DFT results

Compound; Space group; System; Theory; Theoretical E_gap [eV]; lab value
sodium beryllium arsenide (NaBe4As3); P4/mmm, #123; -; r²SCAN0; 1.67; -
gallium monosulfide (GaS); P63/mmc, #194; NiAs-type before relaxation; HSE06+D3(BJ); 0.00; GaS (phase not stated): band gap 2.5 eV (indirect, bulk)